Calculated properties

* Mg4Mo2O9 (C2/c, #15): r2SCAN+U shear modulus 72 GPa, Young's modulus 188 GPa
* ferric oxide (C2/m, #12): hybrid DFT (HSE06) formation energy -1.69 eV/atom; vs measured: Fe2O3 (α, R-3c): formation enthalpy -825.5 kJ/mol (298 K)
* B2LiO6Ta (R-3, #148): hybrid DFT (HSE06) net magnetic moment 0.00 μB/atom
* GaNdO4Sr (Pnma, #62): hybrid DFT (HSE06) (remark: 4f levels left out) theoretical band gap 4.87 eV
* Cr3Si5B (Cmcm): DFT-PBEsol formation energy -0.44 eV/atom
* perovskite-type rubidium niobate (Amm2, #38): DFT (r2SCAN) density 5.45 g/cm³, cohesive energy 5.84 eV/atom
* CuPd(HCO3)(NO3)3 (P2_1, #4): r2SCAN+U+rVV10 theoretical band gap 1.10 eV
* Nd3ZnAlO7 (P63): DFT (r2SCAN) shear modulus 59 GPa, Young's modulus 155 GPa
* Al2RhZn (I4/mmm, #139): DFT (r2SCAN) theoretical band gap 0.00 eV
* Ag6CV2(0001) surface (R-3m, #166): DFT (r2SCAN) adsorption energy of O by r2SCAN 1.92 eV
* F7RhSn(110) surface (C222_1, #20): DFT (r2SCAN) adsorption energy of CO by the try's functional -2.55 eV, length of the adsorbed CO's bond 1.127 Å
* Rb3Sc3Se4Te2 (P-3m1, #164): r2SCAN+rVV10 theoretical band gap 0.50 eV